Simulation summary

TiNb3Ru4 [Cmmm, No. 65]; DFT-PBE; ΔH_f: -0.3 eV atom⁻¹
Sc2Ge2Te5 [P-3m1, No. 164], ordered, space group P-3m1, 0% unlike pairs; DFT (LDA) (remark: doubtful: it includes the strain energy of another functional's geometry); ΔH_f: -0.6 eV atom⁻¹
CsCl-type TlI; rev-vdW-DF2; ΔH_f: -0.9 eV atom⁻¹ [lab value: TlI (α): formation enthalpy -30.2 kcal/mol]
KScTi2O6 [Amm2, No. 38]; DFT (LDA) (remark: doubtful: it includes the strain energy of another functional's geometry); ΔH_f: -3.2 eV atom⁻¹